{"formula": "ZnCs2Cl3F2", "sg": "Amm2, No. 38", "xc": "SevenNet-l3i5 (machine-learned potential)", "remark": "doubtful: the cell and its end members may not have kept one structure", "energy of mixing ΔE_mix (reference states: Cs2ZnF5 and Cs2ZnCl5, both in space group P4/mmm) [meV/atom]": -18.49}